Calculated properties

- Fe2NbAl [P4/mmm]: r²SCAN interband ε2 (3 eV) 20, interband ε2 (5 eV) 10
- SnV<sub>3</sub>S<sub>6</sub> [P6<sub>3</sub>/mcm, #193]: r²SCAN largest spin moment within a sphere 1.09 μB, best other order less best altermagnet -11 meV per magnetic atom
- ordered Cs<sub>0.75</sub>K<sub>0.25</sub>Te [Immm, #71]: r²SCAN + SOC r2SCAN gap with the coupling 0.59 eV
- C<sub>11</sub>H<sub>9</sub>F<sub>3</sub>N<sub>2</sub>O<sub>3</sub> [P-1, #2]: r²SCAN+rVV10 hole mass (at 2° from a) 1.9 m_e, hole mass (at 2° from the normal to the ab plane) 22 m_e
- Mo<sub>3</sub>Al<sub>4</sub>Ge<sub>2</sub> [C2, #5]: r²SCAN colour CIELAB (L*) 71, colour CIELAB (a*) 3, colour CIELAB (b*) -2, colour CIELAB (C*) 4
- TbGa<sub>3</sub> [P6<sub>3</sub>/mmc, #194]: r²SCAN plasma frequency 4.59 eV, rms Fermi velocity 7.99 ×10⁵ m/s, resistivity times mean free path 19.7 ×10⁻¹⁶ Ω m², lowest plasma frequency 3.54 eV, highest plasma frequency 6.18 eV, resistivity times mean free path along best axis 11.3 ×10⁻¹⁶ Ω m²
- La<sub>4</sub>SiBiSe<sub>2</sub> [P2/m, #10]: r²SCAN+rVV10 electrons per atom (filled shells, Bi 6s) 1.5, band centre from the Fermi level (filled shells, Bi 6s) -10.68 eV, electrons per atom (filled shells, Bi 6p) 3.6, band centre from the Fermi level (filled shells, Bi 6p) -2.12 eV, electrons per atom (filled shells, Se 4p) 4.6, band centre from the Fermi level (filled shells, Se 4p) -4.02 eV
- La<sub>2</sub>Ir<sub>4</sub>GaSb<sub>3</sub> [P-4m2, #115]: r²SCAN calculated band gap 0.00 eV
- Fr<sub>2</sub>KDyCl<sub>6</sub> [Fm-3m, #225]: HSE (remark: 4f levels left out) calculated band gap 6.39 eV
- TlNpSnCl6 [P-31c]: r²SCAN+rVV10 shifted to the HSE06 gap refractive index at 589 nm (across c) 1.89, refractive index at 589 nm (along c) 1.83
- LaY<sub>5</sub>Cu<sub>4</sub> [P4/mmm, #123]: r²SCAN plasma frequency 3.95 eV, rms Fermi velocity 4.30 ×10⁵ m/s, resistivity times mean free path 14.5 ×10⁻¹⁶ Ω m², lowest plasma frequency 2.65 eV, highest plasma frequency 4.46 eV, resistivity times mean free path along best axis 11.2 ×10⁻¹⁶ Ω m²
- YbCu<sub>2</sub>Mo<sub>3</sub>O<sub>12</sub> [P2<sub>1</sub>/m, #11]: r²SCAN+U sizes of spin moments (with spin-orbit coupling, Yb) 0.65 μB, sizes of spin moments (with spin-orbit coupling, Cu) 0.47 μB, net spin moment (with spin-orbit coupling) 1.89 μB per formula unit
- Sr<sub>2</sub>RuPtIn<sub>4</sub> [Amm2, #38]: r²SCAN volume 24.6 Å³/atom
- Tl<sub>3</sub>Mg<sub>2</sub>SnF<sub>9</sub> [P-3m1, #164]: r²SCAN shifted to the HSE06 gap refractive index at long wavelengths 1.84, electronic permittivity 3.37, refractive index at 589 nm 1.88, birefringence at long wavelengths 0.020, birefringence at 589 nm 0.028, Abbe number 24
- Sr<sub>2</sub>ScCrAsO<sub>3</sub> [P4/nmm, #129]: r²SCAN quadrupole coupling size (Cr) 5.29 MHz, highest NQR line (Cr) 2.65 MHz, field gradient Vzz (As) -1.67 ×10²¹ V/m², field gradient's asymmetry (As) 0.00, quadrupole coupling size (As) 12.5 MHz, highest NQR line (As) 6.27 MHz
- SrIrF<sub>6</sub>·2H<sub>2</sub>O [P2<sub>1</sub>/c, #14]: r²SCAN site moments (Ir) 0.51 μB
- VSb(SeO<sub>3</sub>)<sub>4</sub> [P2<sub>1</sub>/c, #14]: r²SCAN energy above hull 0.0 meV/atom, cohesive energy 4.05 eV/atom, density 4.28 g/cm³, formation energy with spin-orbit coupling -1.186 eV/atom; vs experiment: VSb(SeO3)4 (Pa-3): density = 4.365 g/cm³ (X-ray diffraction)
- TlAgTe [Pnma, #62]: r²SCAN+rVV10 hole mass (along c) 0.43 m_e, hole mass (along b) 0.66 m_e, hole mass (along a) 1.0 m_e
- BaLaAlO4 [P212121]: r²SCAN electrons per atom (filled shells, Al 3p) 0.7, band centre from the valence band top (filled shells, Al 3p) -2.45 eV, electrons per atom (filled shells, O 2p) 5.1, band centre from the valence band top (filled shells, O 2p) -1.43 eV
- ordered CaAs<sub>0.5</sub>P<sub>0.5</sub> [P-6m2, #187]: r²SCAN+rVV10 bulk over shear modulus 1.47, longitudinal sound speed 5.67 km/s, transverse sound speed 3.39 km/s, mean sound speed 3.75 km/s, Debye temperature 382 K, minimum lattice thermal conductivity 0.81 W/(m K)
- Sr<sub>2</sub>LaZn<sub>2</sub> [P4/mbm, #127]: r²SCAN width of hyperbolic range 0.00 eV, mean interband ε2 from 800 to 2500 nm 31
- C<sub>5</sub>H<sub>12</sub>CuN<sub>2</sub>O<sub>4</sub> [P-1, #2]: r²SCAN+rVV10 electron mass (at 2° from [1−1−1]) 21 m_e
- Sc<sub>4</sub>Ir<sub>3</sub>Pt [R-3m, #166]: r²SCAN resistivity times mean free path along worst axis 11.0 ×10⁻¹⁶ Ω m²
- YMgTiS<sub>4</sub> [Imma, #74]: r²SCAN energy above hull 69 meV/atom, cohesive energy 5.05 eV/atom, density 3.08 g/cm³
- TaFe<sub>2</sub>Ru [P4mm, #99]: r²SCAN resistivity times mean free path along worst axis 33.9 ×10⁻¹⁶ Ω m², spin polarisation of current -13 %
- CsTa(PO4)2 [C2/m]: r²SCAN field gradient Vzz (Cs) 4.50 ×10²¹ V/m², field gradient's asymmetry (Cs) 0.41, quadrupole coupling size (Cs) 0.373 MHz, highest NQR line (Cs) 0.079 MHz, field gradient Vzz (Ta) 6.09 ×10²¹ V/m², field gradient's asymmetry (Ta) 0.83
- Sc<sub>3</sub>N<sub>2</sub> [R-3m, #166]: r²SCAN calculated band gap 0.00 eV
- BaMo(BO3)2 [P-1]: r²SCAN+U electrons per atom (filled shells, Ba 5p) 5.9, band centre from the valence band top (filled shells, Ba 5p) -11.54 eV, electrons per atom (filled shells, Mo 4d) 3.7, band centre from the valence band top (filled shells, Mo 4d) -3.73 eV, electrons per atom (filled shells, B 2p) 1.0, band centre from the valence band top (filled shells, B 2p) -5.58 eV
- YCuBN [P4/nmm, #129]: r²SCAN formation energy -1.02 eV/atom
- RaZnO2 [P3121]: r²SCAN field gradient Vzz (O) 7.72 ×10²¹ V/m², field gradient's asymmetry (O) 0.12, quadrupole coupling size (O) 4.78 MHz, highest NQR line (O) 1.43 MHz
- La<sub>4</sub>MgAg [P4/mmm, #123]: r²SCAN permittivity at 633 nm (ε1) -9.4, permittivity at 633 nm (ε2) 21
- C<sub>10</sub>H<sub>3</sub>Cl<sub>6</sub>NO [P2<sub>1</sub>, #4]: r²SCAN+rVV10 field gradient Vzz (O) 15.5 ×10²¹ V/m², field gradient's asymmetry (O) 0.74, quadrupole coupling size (O) 9.58 MHz, highest NQR line (O) 2.64 MHz, field gradient Vzz (N) -7.79 ×10²¹ V/m², field gradient's asymmetry (N) 0.14